{"formula": "orthorhombic Ga3AlPBi3", "sg": "Pmm2", "xc": "r²SCAN", "calculated band gap Eg [eV]": 0.00}